Calculated properties

When the (010) surface of TiCoAl [Cmcm] (10.4 Å film) is calculated with EAM (force field), the surface energy is 1.21 J/m².